GaAs (F-43m), ordered alloy with Mg on 1 of 8 Ga sites, neutral Ga7MgAs8 cell of symmetry F-43m, in tension along [111], other stresses relaxed / r²SCAN / volumetric strain at a tensile strain of 1%: 0.5 % / volumetric strain at a tensile strain of 2.5%: 1.2 % / volumetric strain at a tensile strain of 5%: 2.5 % / volumetric strain at a tensile strain of 7.5%: 4.1 % / volumetric strain at a tensile strain of 10%: 5.8 % / volumetric strain at a tensile strain of 12.5%: 7.7 %
single substitutional Mo impurity in the surface plane of W(110) / r2SCAN+rVV10 on rescaled rev-vdW-DF2 geometries (remark: the same calculation in rev-vdW-DF2 missed its lab check on pure metals) / substitutional formation energy E_form (Mo supplied by solid molybdenum, W removed to solid tungsten): -0.19 eV / segregation energy ΔE_seg referenced to a like site 4.4 Å beneath the surface (negative values favour this site): -0.16 eV
the gas-phase reaction ZnHF → ZnF + H / a collision-limit estimate on PBE0-D3(BJ) (remark: not checked against measurements) / maximum possible log10 k∞ at 200 °C, k∞ in s⁻¹: -19.3 / maximum possible log10 k∞ at 300 °C, k∞ in s⁻¹: -13.1 / maximum possible log10 k∞ at 400 °C, k∞ in s⁻¹: -8.7
polar orthorhombic (Pca21) Hf0.5Zr0.5O2 with Gd on 6.25% of the cation sites and compensating vacancies on 1.56% of the O sites, (001) film at +3% biaxial strain, one quasi-random Hf15Zr15Gd2O63 cell, uniform polarization reversal with oxygen crossing the cation planes, through Pbcm / r2SCAN+rVV10 (remark: 4f levels left out) / volume per cation site at the transition state: 34.16 Å³ / calculated E_gap (at the transition state): 3.42 eV